DFT results

crystal & system & functional & remark & result \\
\hline
oxygen vacancy in amorphous mixed In–Ga oxide, metal ratio In:Ga = 3:1 & 180-atom model no. 6, E$_{F}$ = E$_{CBM}$, chemical potential from ½O$_{2}$ & HISS & a learned potential made the glass; not checked against measurements; corrected for the glass's own relaxation & formation energy of the most stable site plus percolation barrier for migration, charge +2 3.71 eV \\
amorphous indium gallium zinc oxide (In:Ga:Zn = 1:3:6 in atomic ratio) with interstitial hydrogen & 154-atom model no. 1, E$_{F}$ = E$_{CBM}$, chemical potential from ½H$_{2}$ & DD-PBE0 & a learned potential made the glass; the activation energy is too high, to judge by measurements & formation energy of the most stable site plus percolation barrier for migration, charge +1 0.92 eV \\
oxygen vacancy (V_O) in a-In$_{2}$O$_{3}$ & 180-atom model no. 7, E$_{F}$ = E$_{CBM}$, chemical potential from ½O$_{2}$ & HISS & a learned potential made the glass; not checked against measurements; the highest saddle's energy is only estimated; corrected for the glass's own relaxation & formation energy of the most stable site plus percolation barrier for migration, charge +2 3.69 eV \\
missing oxygen atom in amorphous In-Ga-Zn oxide with In, Ga and Zn in the atomic ratio 3:2:1 & 174-atom model no. 1, E$_{F}$ = E$_{CBM}$, chemical potential from ½O$_{2}$ & HSE06 hybrid DFT & a learned potential made the glass; not checked against measurements & formation energy of the most stable site plus percolation barrier for migration, charge +2 3.58 eV \\